Formula & Symmetry & Method & Remark & Result \\
\hline
TlPrTe4 & P4/nbm & r2SCANh & 4f levels left out & calculated bandgap 0.8 eV \\
Ba3Ag3Cd2 & Cmcm & r2SCAN & - & volume per atom 32 A^3/atom \\